Calculated properties

Q: What does PBE give for Pb3Se2Te (Immm) (-2.4% uniaxial strain along [010], other dimensions held)?
A: The hole mass (harmonic mean over directions) is 0.116 m_e, the energy relative to the unstrained cell is 6.990 meV/atom and the uniaxial stress, positive in tension is -3.059 GPa.

Q: What does PBEsol give for Al2ZrO5 (Cmcm, orthorhombic) ([100]–[001] shear strain: +2.25%)?
A: The hole mass (harmonic mean over directions) is 1.129 m_e, the energy relative to the unstrained cell is 1.828 meV/atom and the shear stress is 2.329 GPa.

Task: estimate the r2SCAN+rVV10 result for Ca2BiNbO6 (Amm2, orthorhombic) (remark: doubtful).
Answer: hole mass (harmonic mean over directions) 1.557 m_e

Task: estimate the r²SCAN result for YIn4N5 (R-3m, rhombohedral) (remark: doubtful).
Answer: hole mass (harmonic mean over directions) 0.438 m_e